Calculations on Cu4Ga4Se7Te [P3m1] with rev-vdW-DF2 yield a heat of formation of -0.16 eV atom⁻¹.
Calculations on FeTa2TeS5 [Cm] with SevenNet-0 (machine-learned potential) (remark: doubtful: it includes the strain energy of another functional's geometry) yield a heat of formation of -0.68 eV atom⁻¹.
With DFT (PBEsol), we obtain for ZrTaMo4 [Cmmm] a heat of formation of -0.11 eV atom⁻¹.
Calculations on IrNO2F6 [Cmmm] with r2SCAN+D3(BJ) yield a heat of formation of -1.20 eV atom⁻¹.
With PET-OMat-S (machine-learned potential), we obtain for InGa5P6 [Pmm2] a heat of formation of -0.38 eV atom⁻¹.
With DFT-LDA, we obtain for H2AlCl5 [P1] (remark: doubtful: it includes the strain energy of another functional's geometry) a heat of formation of -1.16 eV atom⁻¹.
With BLYP, we obtain for RuCo2PtRh2Al6 [Pmm2] (remark: doubtful: it includes the strain energy of another functional's geometry) a heat of formation of -0.81 eV atom⁻¹.
Calculations on RbSr2BiO5 [Immm] with r2SCAN meta-GGA yield a heat of formation of -2.14 eV atom⁻¹.
With DFT (PBEsol), we obtain for RuPd3Ir2Si3 [Amm2] a heat of formation of -0.53 eV atom⁻¹.
With MACE-MPA-0 (machine-learned potential), we obtain for hafnium tritelluride (HfTe3) [P4/nmm] a heat of formation of -0.29 eV atom⁻¹.
With DFT-LDA, we obtain for MoSnO2 [P3m1] a heat of formation of -1.52 eV atom⁻¹.
With MS2, we obtain for ScGaBr6 [Fm-3m] a heat of formation of -1.13 eV atom⁻¹.
With PET-OMAD-S (machine-learned potential), we obtain for LaYSbBi [R3m] a heat of formation of -1.03 eV atom⁻¹.
Calculations on Ag4CrNi3O8 [R-3m] with PBE+U yield a heat of formation of -0.94 eV atom⁻¹.
With DFT (PBEsol), we obtain for UPdCu4 [F-43m] a heat of formation of -0.05 eV atom⁻¹.
Calculations on BeZnSi2P4 [Aem2] with DFT (PBEsol) yield a heat of formation of -0.30 eV atom⁻¹.
With PET-MAD-S 1.6 (machine-learned potential), we obtain for HfTi4Te10 [P-3m1] (remark: doubtful: it includes the strain energy of another functional's geometry) a heat of formation of -0.86 eV atom⁻¹.
Calculations on BaAg2SiSe4 [I-42m] with HSE06 hybrid DFT yield a heat of formation of -0.94 eV atom⁻¹.
Calculations on TiNi2Au [P4/mmm] with HSE06 hybrid DFT (remark: doubtful: it includes the strain energy of another functional's geometry) yield a heat of formation of -0.21 eV atom⁻¹.
With r2SCAN meta-GGA, we obtain for SrAl2P2 [P6_3/mmc] a heat of formation of -0.86 eV atom⁻¹.
With r2SCAN+D3(BJ), we obtain for silyl chloride (SiH3Cl) [Cmc2_1] a heat of formation of -0.38 eV atom⁻¹.
Calculations on MnIrNiAl [Pmmm] with r2SCAN meta-GGA (remark: doubtful: it relaxed to a cell whose proportions differ from the given one's by over 8%) yield a heat of formation of -0.63 eV atom⁻¹.
With HSE06 hybrid DFT, we obtain for FeZn2InN [P4/mmm] (remark: not the ground state; doubtful) a heat of formation of 0.29 eV atom⁻¹.
Calculations on Hf2MoAs6 [C222] with r2SCAN+rVV10 (remark: doubtful: it includes the strain energy of another functional's geometry) yield a heat of formation of -0.35 eV atom⁻¹.
Calculations on V2MnAl [P4_2/mmc] with LAK yield a heat of formation of -0.01 eV atom⁻¹.
Calculations on Ti4PbSiN2 [P2/m] with rev-vdW-DF2 (remark: doubtful: it includes the strain energy of another functional's geometry) yield a heat of formation of -1.07 eV atom⁻¹.
Calculations on Ti2Mo [C2/m] with DFT (PBEsol) yield a heat of formation of -0.11 eV atom⁻¹.
With PET-OMat-S (machine-learned potential), we obtain for CrGe2 [P6222] a heat of formation of 0.12 eV atom⁻¹.
With HSE06 hybrid DFT, we obtain for Ti2PtSiGe [I4/m] a heat of formation of -0.86 eV atom⁻¹.
With DFT-LDA, we obtain for MgZrZn [P4/nmm] a heat of formation of -0.14 eV atom⁻¹.
Calculations on Hg4Se3S [Cm] with r2SCAN+D4 (remark: doubtful: it includes the strain energy of another functional's geometry) yield a heat of formation of -0.21 eV atom⁻¹.
Calculations on La2Ni4InSi3 [P-4m2] with DFT (PBEsol) yield a heat of formation of -0.69 eV atom⁻¹.